First-principles data

Crystal & Symmetry & Theory & Volume [Å³ per atom] \\
\hline
Ga₃YN₄ & P6₃/mmc, No. 194 & r²SCAN & 12.7 \\
Ir₃Ni₄Ta₂Se & Immm, No. 71 & r2SCAN+rVV10 & 14.4 \\